Simulation summary

Within r²SCAN, Ge-doped ZnO (P63mc, 2.78% of Zn sites substituted, 1.2×10²¹ cm⁻³) (periodic dopant array, charge state q = 0, cell fixed to the undoped r2SCAN lattice, local symmetry 3m) (remark: not checked against measurements; another form is close in energy, and other methods may prefer it) is found to have an eigenstrain along the c axis of 0.450 %, a relative change in lattice parameter perpendicular to c at zero stress of 0.177 %, a relative change in lattice parameter per unit dopant concentration of 2.28 Å³ and a calculated ΔEg from dopant-induced strain only of -0.015 eV.
2H-WSe2 (P63/mmc) with Re on 12.5% of the W sites (2.0×10²¹ cm⁻³) (bulk layered crystal, periodic array of neutral dopants, at the undoped r2SCAN+rVV10 lattice, site symmetry mm2) was studied in r2SCAN+rVV10 (remark: not checked against measurements; another form is close in energy, and other methods may prefer it), where its eigenstrain along the c axis equals 0.077 %, its relative change in lattice parameter perpendicular to c at zero stress equals -0.162 %, its relative change in lattice parameter per unit dopant concentration equals -0.41 Å³ and its calculated ΔEg from dopant-induced strain only equals 0.005 eV.